DFT results

We ran MACE-MPA-0 (machine-learned potential) on Rb2TlInBr4 [P2/m] and found that its shear modulus (Hill average) is 6.86 GPa, its Young's modulus (Hill average) is 17.90 GPa, its Poisson's ratio (Hill average) is 0.305, its longitudinal speed of sound in a polycrystal is 2.430 km/s, its transverse speed of sound in a polycrystal is 1.288 km/s and its elastic Debye temperature is 124.7 K.

When Cd₃PbS₄ [Cm, monoclinic] is calculated with PET-OMAD-S (machine-learned potential), the shear modulus (Hill average) is 12.69 GPa, the Young's modulus (Hill average) is 34.27 GPa, the Poisson's ratio (Hill average) is 0.350, the longitudinal speed of sound in a polycrystal is 3.155 km/s, the transverse speed of sound in a polycrystal is 1.515 km/s and the elastic Debye temperature is 172.8 K.

When W3Mo5 [C2] is calculated with EAM (force field), the shear modulus (Hill average) is 135.8 GPa, the Young's modulus (Hill average) is 353.7 GPa, the Poisson's ratio (Hill average) is 0.303, the longitudinal speed of sound in a polycrystal is 5.954 km/s, the transverse speed of sound in a polycrystal is 3.168 km/s and the elastic Debye temperature is 419.8 K.

When BiFe₂SbO₈ [Immm, orthorhombic] is calculated with DFT (PBEsol) (remark: not the ground state; doubtful), the shear modulus (Hill average) is 70.75 GPa, the Young's modulus (Hill average) is 183.9 GPa, the highest zone-centre vibration of the computed cell is 651.4 cm⁻¹, the Poisson's ratio (Hill average) is 0.299, the longitudinal speed of sound in a polycrystal is 5.919 km/s and the transverse speed of sound in a polycrystal is 3.166 km/s.